Simulation summary

BeHg2SeTe3Zn [Pm, No. 6] by PBEsol+U (remark: doubtful: it includes the strain energy of another functional's geometry) => energy of mixing from Hg3ZnSeTe3 and Be3ZnSeTe3 in the Pmm2 structure 13.92 meV/atom
Be2HgSeTe3Zn [Pmm2, No. 25] by HSE06 => energy of mixing from Hg3ZnSeTe3 and Be3ZnSeTe3 in the Pmm2 structure 25.39 meV/atom